crystal  symmetry  theory  ε_1 at 633 nm  absorptive part ε_2 of the complex permittivity for 633 nm light
Cu5AgZn2  Amm2  DFT-r2SCAN  -19  7.1
orthorhombic Ca2ZnGe3  Pmm2, no. 25  DFT-r2SCAN  8.7  10